Task: estimate the HSE06 ΔSCF on r2SCAN geometries result for a defect pair of Zr replacing La and a H interstitial defect in hexagonal lanthanum(III) oxide [No. 164] (charge 0, on the O site with 4 La at 2.37 to 2.45 Å, atom: Zr with 6 O at 2.10 to 2.20 Å, part of the defect) (remark: such values missed their lab check, which had only other elements).
Answer: Zr 3d core-level binding energy shift relative to substitutional Zr on the La site in charge state +1 -0.17 eV

Q: What does HSE06 (relaxed in HSE06) give for a single H trapped at an O vacancy in amorphous In–Ta–O with an In:Ta cation ratio of 5:1 (sample size 6 (sites that can act as electron traps), Fermi level at EC) (remark: a learned potential made the glass; not checked against measurements; single trapped electrons weren't searched, and may be lower in hybrids)?
A: The share of sites most stable in charge state +1 is 100 %.

Q: What does r2SCAN ΔSCF on r2SCAN+rVV10 geometries give for a Cl atom (bonded to Mo, and to Si of the surface; one of 2 alike) of intact adsorbed MoOCl4 on clean CoSi2(111) surface with Si–Co–Si trilayer termination (adsorbed at an areal density of 0.91/nm²) (remark: its lab check passed, but had no case like this; partly dissociated, with a bond stretched by over 18%; at best metastable, as a reacted form is lower)?
A: The binding energy of the Cl 2p3/2 photoemission line (zero at the Fermi level, calibrated using one measured line) is 198.72 eV.

Task: estimate the rev-vdW-DF2 result for the reaction Rh(EtCp)(CO)2* → Rh(CO)2* + (EtCp)* on Rh(111) precovered with 7.6 CO per nm² (cell cross-section 1.57 nm^2) (remark: this method missed its lab check on clean surfaces' barriers; any barrier to entering the layer is left out; only an estimate, as no saddle converged).
Answer: ETS − E(gas-phase reactant) 0.03 eV

Task: estimate the ωB97M-V//ωB97X-D3(BJ) result for RuOF4 + SiH2Cl2 → RuOClF3 + SiH2ClF (gas-phase ligand exchange) (remark: not checked against measurements; DFT didn't confirm the whole path; a lower saddle may exist).
Answer: 298 K enthalpy of the transition structure for elementary step 2 of 2 on the singlet PES relative to infinitely separated reactants 22.4 kJ mol⁻¹

Task: estimate the binary-encounter-Bethe (BEB) theory on G0W0 levels//ωB97X-D3(BJ) result for gaseous La(NMe2)2(OH) (name: bis(dimethylamido)(hydroxo)lanthanum) (remark: not checked against measurements).
Answer: total cross section for ionization by electron impact at 50 eV 25.3 Å², total cross section for ionization by electron impact at 70 eV 26.6 Å², total cross section for ionization by electron impact at 100 eV 25.8 Å², total cross section for ionization by electron impact at 200 eV 20.4 Å², total cross section for ionization by electron impact at 500 eV 11.9 Å² and total cross section for ionization by electron impact at 1000 eV 7.19 Å²

Task: estimate the RPBE//rev-vdW-DF2 result for the Langmuir-Hinshelwood step O* + C5H5* → OH* + cyclo[CCHCHCHCH]* on the (111) facet of Cu (remark: not checked against measurements).
Answer: reaction energy with each species adsorbed separately 0.62 eV

Task: estimate the DFT (LDA) result for Ruddlesden-Popper Sr4Ti3O10 with Ti-site Zr substitution (x = 2/2 per formula unit) (lowest-energy configuration located, stress-free cell, space-group symmetry P21/c, ideal RP axes chosen with a ≤ b) (remark: not checked against measurements; the Ruddlesden-Popper cell can't hold tilts that may lower it).
Answer: a 3.903 angstrom, b-axis length 3.903 angstrom, unit-cell dimension c 28.242 angstrom, volume per formula unit 215.15 Å³, average cation–anion–cation bond angle between linked octahedra 167.9 ° and max. cell-angle deviation from 90° 0.1 °

Task: estimate the ωB97M-V/SMD//B3LYP-D4 with no outer waters result for the aqueous conversion of [Cu(C10H13N2O8)]⁻ (distorted octahedral, doublet, ligand bound by 2 amine N and 4 carboxyl O, protonated at carboxyl O) to [Cu(C10H13N2O8)(H2O)]⁻ (square pyramidal, doublet, ligand bound by 2 amine N and 2 carboxyl O, protonated at carboxyl O) (balanced by liquid water; ligand, in any protonation state: ethylenediaminetetraacetate) (remark: not checked against measurements).
Answer: standard free energy change ΔG° at 25 °C 15.2 kJ mol⁻¹

Task: estimate the harmonic transition-state theory on rev-vdW-DF2 result for the reaction Ru(C6H6)(tmm)* + O* → Ru(CH2C(CH)CH2)(C6H6)* + OH* on Ru(0001) precovered with 10.1 O per nm² (1.59 nm² cell, tmm: trimethylenemethane) (remark: this method missed its lab check on clean surfaces' barriers; may be too fast, as any rise to the separated fragments isn't counted).
Answer: lg(kf/s⁻¹) at 200 °C, site-normalised, unit coverages 3.1, lg(kf/s⁻¹) at 300 °C, site-normalised, unit coverages 4.9 and lg(kf/s⁻¹) at 400 °C, site-normalised, unit coverages 6.1

Task: estimate the r2SCAN+rVV10//rev-vdW-DF2 result for ScCp3 adsorbed on Al/Sc-terminated Al3Sc(111) precovered with 2.5 (Cp) per nm² (cell cross-section 2.03 nm^2) (remark: the same calculation in rev-vdW-DF2 missed its lab check on clean surfaces; the surface itself rearranges; an adsorbed state may be short-lived).
Answer: binding energy to the surface (negative if bound) -0.93 eV and change in E_ads with respect to the pristine surface (positive = less strongly bound) 0.55 eV

Q: What does DFT (r2SCAN) give for a substitutional Sc impurity in hafnium metal [No. 194] (remark: not checked against measurements)?
A: The E_sol(Sc) vs. bulk Sc is -0.10 eV.

Q: What does PW6B95-D3(BJ)//ωB97X-D3(BJ) give for the oxidative addition PtCl2(CO)2(g) + H2S(g) → PtH(SH)Cl2(CO)2(g) (remark: the same calculation in ωB97M-V missed its lab check on transition metals' reaction enthalpies)?
A: The heat of reaction ΔH at 298 K is 109.8 kJ mol⁻¹.

Q: What does DD-PBE0 on HSE06 geometries give for a defect pair of a substitutional Be impurity and a substitutional Mg impurity in cubic diamond (carbon) (charge -1, spin 1/2, about Cs symmetry, nucleus: Mg with 1 Be at 1.91 Å and 8 C at 1.94 to 2.57 Å, part of the defect, 2.01 Å from the atom with the most spin) (remark: the isotropic part lacks core polarization)?
A: The ²⁵Mg isotropic hyperfine coupling constant is 9.85 MHz and the ²⁵Mg axial hyperfine parameter b (A∥ = a + 2b) is -3.62 MHz.

Task: estimate the r2SCAN+rVV10 result for the reaction Ga(C2H5)3(g) → Ga(C2H5)2* + C2H5* (dissociative adsorption) at two atoms of one trimer (bare As and bare As) on GaAs(111)B-2×2 free of foreign adsorbates (periodic surface cell, 1.66 nm²).
Answer: TS distance between the Ga and As atoms that become bonded 2.60 angstrom, TS distance between the C and As atoms that become bonded 2.39 angstrom, TS bond length of the Ga–C bond that is cleaved 2.36 angstrom and lower limit of the transition-state imaginary frequency 141 cm⁻¹

Task: estimate the G0W0@ωB97X-D3(BJ)//ωB97X-D3(BJ) result for gaseous 4-FC6H4NH2 (name: 4-fluoroaniline).
Answer: EB of occupied level 7 (numbered from the HOMO, degenerate levels grouped) 13.9 eV, EB of occupied level 8 (numbered from the HOMO, degenerate levels grouped) 14.8 eV, EB of occupied level 9 (numbered from the HOMO, degenerate levels grouped) 15.3 eV, EB of occupied level 10 (numbered from the HOMO, degenerate levels grouped) 15.9 eV, EB of occupied level 11 (numbered from the HOMO, degenerate levels grouped) 16.0 eV and EB of occupied level 12 (numbered from the HOMO, degenerate levels grouped) 17.3 eV